Ca<sub>2</sub>GeS<sub>4</sub> (No. 70) by MACE-MPA-0 (machine-learned potential) → lowest optical phonon at the zone centre (negative if imaginary) 67.37 cm⁻¹
CoAgCu5 (R3m) by MACE-MPA-0 (machine-learned potential) → lowest optical phonon at the zone centre (negative if imaginary) 42.48 cm⁻¹
Ta2Nb5 (R-3m) by PBEsol → lowest optical phonon at the zone centre (negative if imaginary) 89.38 cm⁻¹
ZnCuPtTa (No. 216) by PBEsol → lowest optical phonon at the zone centre (negative if imaginary) 117.1 cm⁻¹
Sc2HfIr3 (P4/mmm) by PBEsol → lowest optical phonon at the zone centre (negative if imaginary) 70.65 cm⁻¹
AgPd<sub>2</sub>Y<sub>4</sub> (No. 166) by PET-OMat-S (machine-learned potential) → lowest optical phonon at the zone centre (negative if imaginary) 70.16 cm⁻¹
SnInTe (No. 166) by PET-OMAD-S+D3(BJ) (machine-learned potential) → lowest optical phonon at the zone centre (negative if imaginary) 30.33 cm⁻¹
Zn<sub>2</sub>La<sub>3</sub> (No. 139) by PBEsol → lowest optical phonon at the zone centre (negative if imaginary) 51.30 cm⁻¹
Bi<sub>2</sub>RhY (No. 129) by PET-MAD-S 1.6 (machine-learned potential) → lowest optical phonon at the zone centre (negative if imaginary) 29.29 cm⁻¹
CoRu<sub>5</sub>Nb<sub>4</sub> (No. 12) by PET-OMat-S (machine-learned potential) → lowest optical phonon at the zone centre (negative if imaginary) 70.22 cm⁻¹
CoNiCu3 (R3m) by MACE-MPA-0 (machine-learned potential) → lowest optical phonon at the zone centre (negative if imaginary) 70.72 cm⁻¹
Al<sub>4</sub>Co<sub>5</sub>Ti (No. 123) by MACE-MPA-0 (machine-learned potential) → lowest optical phonon at the zone centre (negative if imaginary) 97.37 cm⁻¹
Zn<sub>2</sub>CdSe<sub>2</sub>Te (No. 156) by PBEsol → lowest optical phonon at the zone centre (negative if imaginary) 33.55 cm⁻¹
PtMoTi<sub>3</sub> (No. 63) by PET-MAD-S 1.6 (machine-learned potential) → lowest optical phonon at the zone centre (negative if imaginary) 94.62 cm⁻¹
Al<sub>4</sub>Cu<sub>2</sub>Ni<sub>3</sub>Pt (No. 156) by PBEsol → lowest optical phonon at the zone centre (negative if imaginary) 74.73 cm⁻¹
Pt<sub>4</sub>Fe<sub>3</sub>Ti<sub>2</sub> (No. 12) by r2SCAN → lowest optical phonon at the zone centre (negative if imaginary) 77.47 cm⁻¹
HgCd<sub>4</sub>S<sub>4</sub>Se (No. 8) by PET-MAD-S 1.6+D3(BJ) (machine-learned potential) → lowest optical phonon at the zone centre (negative if imaginary) 22.76 cm⁻¹
ZrNi5B2 (Immm) by PBEsol → lowest optical phonon at the zone centre (negative if imaginary) 131.5 cm⁻¹
Al<sub>2</sub>In<sub>3</sub>N<sub>4</sub>As (No. 160) by PET-MAD-S 1.6 (machine-learned potential) → lowest optical phonon at the zone centre (negative if imaginary) 46.36 cm⁻¹
GaCs<sub>3</sub>F<sub>6</sub> (No. 148) by PET-MAD-S 1.6 (machine-learned potential) → lowest optical phonon at the zone centre (negative if imaginary) 39.21 cm⁻¹
Zn<sub>6</sub>IrCa<sub>2</sub> (No. 164) by PET-OMat-S (machine-learned potential) → lowest optical phonon at the zone centre (negative if imaginary) 71.39 cm⁻¹
MoNi8 (I4/mmm) by EAM (force field) → lowest optical phonon at the zone centre (negative if imaginary) 157.2 cm⁻¹
Al<sub>6</sub>Cu<sub>3</sub>Rh (No. 156) by PET-MAD-S 1.6 (machine-learned potential) → lowest optical phonon at the zone centre (negative if imaginary) 90.88 cm⁻¹
Sn<sub>2</sub>Pb<sub>2</sub>S<sub>3</sub>Te (No. 2) by PBEsol (remark: doubtful: it relaxed to a cell whose proportions differ from the given one's by over 8%) → lowest optical phonon at the zone centre (negative if imaginary) -37.51 cm⁻¹